Calculated properties

crystal & space group & case & functional & remark & result \\
\hline
tetragonal diplatinum silicide & - & Re$_{Pt}$, 1 in every 16 substituted & r2SCAN & - & lattice constant a 4.024 Å; lattice constant c 5.691 Å; mean distance from the doped site to its 10 nearest neighbours 2.688 Å; change in volume per atom -0.547 % \\
Ba$_5$Co$_5$O$_{14}$ & No. 164 & S$_{O}$ (site 1 of 3), 1 in every 14 substituted & PBEsol & - & net spin moment of the cell 11 μB; largest spin moment on one atom 2.587 μB \\
Zr4SnS8 & R-3m & Ta substituting for Zr (site 1 of 2), 1 in 8 & r2SCAN+SOC & - & substitution energy 2.4 eV \\
alpha-germanium telluride & No. 160 & Fe$_{Ge}$, dopant: Fe, 6.25% & r2SCANh & - & net spin moment of the cell 4 μB; largest spin moment on one atom 3.459 μB \\
(100) HfZrSn$_2$S$_8$ surface & No. 119 & film thickness 8.3 Å & SCAN+rVV10 & doubtful: it includes the strain energy of another functional's geometry & surface energy 0.4 J/m2 \\
CaIrGaSn & No. 36 & Bi$_{Sn}$, 1 in every 8 substituted & PBEsol & - & density of states within about 0.4 eV of the Fermi level 0.446 states/eV per atom \\
HZO (HfZrO$_4$) & No. 115 & Ta$_{Hf}$, 25% Ta-doped, under +1.2% (001) epitaxial strain & PBEsol & - & lattice constant a 3.612 Å; lattice constant c 5.079 Å; mean distance from the doped site to its 4 nearest neighbours 1.974 Å; change in volume per atom -0.996 % \\
Ti3Ag & P4/nmm & (100) surface, 5.7 Å film & HSE03 & - & calculated band gap 0.0 eV \\
Ti3Ag3S8 & R-3m & neutral S vacancy (next to 1 Ag and 3 Ti), 28-atom cell, from the pure elements & PET-OMat-S (machine-learned potential) & - & formation energy 2.1 eV \\
Nb5Mo4Co & P4/mmm & (110) surface, 4.5 Å film & PBEsol & - & surface energy 2.7 J/m2 \\
BaAuSn & - & (11-20) film, ~12 Å thick, outermost Sn replaced by Si & PBEsol & - & work function 3.2 eV \\
TlF3 & Pnma & (010) surface, 10.6 Å film & HSEsol & - & calculated band gap 3.5 eV \\
Cs$_3$PS$_3$ & No. 160 & neutral V$_{S}$, 28-atom cell, μ$_i$ = μ$_i$(pure element) & r2SCAN+rVV10 & - & formation energy 2.6 eV \\
(110) Tl$_5$BiSe$_4$ surface & No. 12 & film thickness 8.3 Å & r2SCAN & - & calculated smallest direct gap 1.823 eV \\
Ba$_2$Cu$_2$CoO$_2$Se$_2$ & No. 139 & - & r2SCAN & doubtful: the cells may be in different spin or electronic states, so their differences needn't come from the stated change & net magnetic moment 0.3 μB/atom \\
SnSi9 & I-4 & neutral Si-on-Sn antisite, 40-atom cell & GFN1-xTB (tight binding) & - & calculated widest gap near the Fermi level 0.420 eV; calculated gap between filled and empty levels 0.420 eV \\